## KClF₆ (space group No. 166)
PET-MAD-S 1.6 (machine-learned potential) results
remark: without LO-TO splitting
ω_max(Γ): 617 cm^-1

## Na₂LiTiCl₆ (sodium lithium titanium chloride) (space group No. 164)
HSE06 results
heat of formation: -1.86 eV atom⁻¹

## Mn₂Rh₅Cu intermetallic (space group No. 139), pressurized to 16 GPa
r²SCAN results
remark: not the ground state
total magnetic moment per atom: 0.00 μB/atom

## InZr₂N MAX phase
WC results
electronic DOS in a window of about ±0.2 eV centered on the Fermi energy: 0.418 states/eV per atom

## Zr₄Pd₅In intermetallic (space group No. 123), +2% [110] uniaxial strain
r²SCAN results
electronic DOS in a window of about ±0.2 eV centered on the Fermi energy: 0.875 states/eV per atom
strain-induced change in total energy: 1.407 meV atom⁻¹
axial stress under uniaxial loading (tensile positive): 1.133 GPa

## Ta₃Ag intermetallic (space group No. 65), pressurized to 8 GPa
HSE12s results
electronic DOS in a window of about ±0.2 eV centered on the Fermi energy: 0.646 states/eV per atom
mean Fermi velocity ⟨v_F⟩: 4.683 10⁵ m/s
shear modulus (VRH average): 60.56 GPa
isotropic Young's modulus in the Voigt–Reuss–Hill (VRH) scheme: 165.2 GPa
ν_H: 0.364
aggregate compressional wave velocity V_P: 4.245 km s⁻¹

## AgLi₃H₄Se₄ (space group No. 3)
r²SCAN results
volume per atom: 18.7 A^3/atom

## YAuSi (yttrium gold silicide) (space group No. 194), in the unit cell of YCuSi
PBEsol results
mean nearest-neighbour distance: 2.576 Å
average Au-site bond length (3 nearest neighbors): 2.358 Å